{"compound": "SrHfV2O8", "space_group": "P21/c", "method": "r2SCAN+U", "shear modulus [GPa]": 55, "Young's modulus [GPa]": 144}